Simulation summary

| crystal | case | method | remark | In 3d5/2 core ionization energy (relative to the vacuum level of the surface with no adsorbate, calibrated using one experimental peak) [eV] |
|---|---|---|---|---|
| In$_2$O$_3$(111) (bixbyite, hydroxylated, bridging OH: 3.4 nm⁻²) | surface In atom (bonded to 5 O, and to O of the adsorbate; 1.4 Å below the adsorbate-free surface's top heavy atom; one of 2 alike) beside the adsorbed product of the step OH* + CF3COOH → O2CCF3* + H2O, adsorption density 0.56 nm⁻² | r2SCAN ΔSCF on r2SCAN+rVV10 geometries | its lab check passed, but had no case like this; its calibration, in a metal, may not carry over; the product may have lower forms | 448.45 |